Calculated properties

the reactant complex of the gas-phase reaction Al(CH3CH(CH3)O)(CH3)2 + Si(NH2)(OSiH3)3 → Al(NHSi(OSiH3)3)(CH3)2 + CH3CH(CH3)OH, singlet; second reactant: a molecular model of an amino group on oxide; surface modeled: silicon oxynitride by ωB97M-V//ωB97X-D3(BJ) (remark: not checked against measurements) -> ΔH_298 with respect to the isolated reactants -113.3 kJ mol⁻¹
reaction intermediate of TaI₅ + Al(CH₃)₂Cl → TaClI₄ + Al(CH₃)₂I (ligand exchange, gas phase), S = 0, new bonds formed and old bonds not yet broken by ωB97M-V//ωB97X-D3(BJ) (remark: not checked against measurements) -> ΔH_298 with respect to the isolated reactants -87.2 kJ mol⁻¹
intermediate of the gas-phase oxidative addition Rh(MeCp) + Si2H6 → Rh(MeCp)(SiH3)2, triplet state, old and new bonds both present by ωB97M-V//ωB97X-D3(BJ) (remark: not checked against measurements) -> ΔH_298 with respect to the isolated reactants -126.9 kJ mol⁻¹
exit-channel complex of the gas-phase TiF₄ + Al(CH₃)₂Cl → TiClF₃ + Al(CH₃)₂F ligand exchange, multiplicity: singlet by r2SCAN-D4//ωB97X-D3(BJ) (remark: not checked against measurements) -> ΔH_298 with respect to the isolated reactants -105.5 kJ mol⁻¹
the reactant complex of the gas-phase protolysis Ga(CH3)3 + N2H4 → Ga(NH2NH)(CH3)2 + CH4, singlet by r2SCAN-D4//ωB97X-D3(BJ) (remark: not checked against measurements) -> ΔH_298 with respect to the isolated reactants -80.5 kJ mol⁻¹
reaction intermediate of TiCl₄ + Al(CH₃)₃ → Ti(CH₃)Cl₃ + Al(CH₃)₂Cl (ligand exchange, gas phase), S = 0, new bonds formed and old bonds not yet broken by ωB97M-V//ωB97X-D3(BJ) (remark: not checked against measurements) -> ΔH_298 with respect to the isolated reactants -28.5 kJ mol⁻¹
intermediate of the gas-phase silylation Ru(EtCp)2 + SiH4 → Ru(EtCp)(SiH3) + EtCpH, singlet, whose only reacting bonds are the old Ru-C and the new Ru-Si; EtCpH: 1-ethylcyclopentadiene by ωB97M-V//ωB97X-D3(BJ) (remark: not checked against measurements) -> ΔH_298 with respect to the isolated reactants 111.4 kJ mol⁻¹
the product complex of the gas-phase reaction Si(CH3)3(N(CH3)2) + HOSiH2OSiH2OH → Si(CH3)3(OSiH2OSiH2OH) + HN(CH3)2, singlet; second reactant: a molecular model of a pair of neighbouring silanols; surface modeled: silica by PW6B95-D3(BJ)//ωB97X-D3(BJ) (remark: not checked against measurements) -> ΔH_298 with respect to the isolated reactants -127.5 kJ mol⁻¹
exit-channel complex of the gas-phase TiF₄ + AlH₃ → TiHF₃ + AlH₂F ligand exchange, multiplicity: singlet by PBE0-D3(BJ)//ωB97X-D3(BJ) (remark: not checked against measurements) -> ΔH_298 with respect to the isolated reactants -95.9 kJ mol⁻¹
the product complex of the gas-phase protolysis Rh(cod)Cp + N2H4 → Rh(NH2NH)(cod) + CpH, singlet; cod: 1,5-cyclooctadiene by r2SCAN-D4//ωB97X-D3(BJ) (remark: not checked against measurements) -> ΔH_298 with respect to the isolated reactants 55.6 kJ mol⁻¹
exit-channel complex of the gas-phase Zn(C₂H₅)₂ + AlI₃ → Zn(C₂H₅)I + Al(C₂H₅)I₂ ligand exchange, multiplicity: singlet by ωB97M-V//ωB97X-D3(BJ) (remark: not checked against measurements) -> ΔH_298 with respect to the isolated reactants -148.3 kJ mol⁻¹
prereaction complex for gas-phase formation of In(NH₂NH)(CH₃)₂ and CH₄ from In(CH₃)₃ and N₂H₄ by protonolysis, multiplicity: singlet by PBE0-D3(BJ)//ωB97X-D3(BJ) (remark: not checked against measurements) -> ΔH_298 with respect to the isolated reactants -64.9 kJ mol⁻¹